Simulation summary

Q: What does hybrid DFT (HSE06) give for tetragonal Ag1 In1 Ni2 [P4/mmm] (remark: doubtful)?
A: The average vF is 5.730 10⁵ m/s.